Simulation summary

UCu2As2 [P-3m1] by MS-B86bl → density of states within about 0.2 eV of the Fermi level 0.616 states/eV per atom, spin polarisation near the Fermi level 97.47 %, largest spin moment on one atom 2.036 μB
hexagonal close-packed Al, uniaxial strain ε = +1.6% along [0001] by DFT-LDA → theoretical band gap 0.00 eV [experimental value: unstrained Al (phase not stated): band gap = 0 eV (a metal, no gap)]